Q: What does ωB97X-D3(BJ) give for the saddle point for the gas-phase IrCl(CO)3 + Si2Cl6 → Ir(SiCl3)(CO)3 + SiCl4 silylation reaction (2-step reaction in the singlet state, step 2)?
A: The Mayer bond order of the longer additional C-Si bond between the two reactants is 0.13 and the Hirshfeld group charge Q of the atoms originating from the first reactant is 0.17 e.